CaCu2Zn2 in I4/mmm, tetragonal was studied in r2SCAN meta-GGA, where its density of states within about 0.4 eV of the Fermi energy equals 0.421 states/eV per atom. ErVO4(001) in I4_1/a, tetragonal (5.5 Å thick layer) was studied in DFT (PBEsol), where its net magnetic moment μ equals 0.5 Bohr magnetons per atom.